Calculated properties

BiTaTi$_{6}$ [Amm2] was studied in r2SCAN, where its elastic stiffness constant C$_{44}$ equals 73.3 GPa, its elastic stiffness constant C$_{55}$ equals 19.2 GPa and its elastic stiffness constant C$_{66}$ equals 60.3 GPa.
Within r2SCAN, Sc$_{6}$C$_{2}$O$_{2}$N [C2/m] is found to have a density of states at the Fermi energy of 0.22 per eV per atom.
Within r²SCAN+U, Fe$_{3}$CrV$_{2}$P$_{6}$O$_{24}$ [P1] is found to have a valence-band effective DOS at 300 K of 5.3e+20 cm^-3, an energy separation to the next valence band of the same spin of 0.01 eV and an absolute energy difference between the majority- and minority-spin VBMs of 0.33 eV.
Within r2SCAN, Au$_{2}$IrSc$_{3}$ [P4/mmm] is found to have an unscreened Drude plasma frequency ħω_p of 5.20 eV, an unscreened plasma energy (minimum over polarisation directions) of 4.08 eV, a lowest plasmon energy of 12.36 eV, a plasmonic FOM (−Re ε/Im ε) at 633 nm of 0.59, a solar energy absorption of an opaque layer of 40 % and a T$_{lum}$ (film thickness 10 nm) of 54 %.
Within r2SCAN, Bi$_{2}$NbZr$_{6}$ [P-62m] is found to have a DOS at E$_{F}$ with SOC of 0.80 per eV per atom.
Within r2SCAN, YCo2SnC [Cmcm] is found to have an average imaginary part of the interband relative permittivity (800–2500 nm) of 25.
Within r²SCAN+rVV10, C$_{7}$H$_{14}$NNaO$_{9}$P$_{2}$ [P-1] is found to have an elastic stiffness constant C$_{11}$ of 28.6 GPa, an elastic stiffness constant C$_{12}$ of 18.6 GPa, an elastic stiffness constant C$_{13}$ of 22.1 GPa, an elastic stiffness constant C$_{22}$ of 50.2 GPa, an elastic stiffness constant C$_{23}$ of 16.0 GPa and an elastic stiffness constant C$_{33}$ of 72.0 GPa.
Within r²SCAN+rVV10, Tl$_{2}$TeO$_{3}$ [P2$_{1}$/c] is found to have a band gap pressure coefficient of -99.3 meV/GPa, a calculated volume deformation potential of the band gap a$_{V}$ of 2.49 eV, a calculated slope of the minimum direct gap vs. ln(V/V$_{0}$) of 2.83 eV and a bulk modulus −V(∂P/∂V) of 25.1 GPa.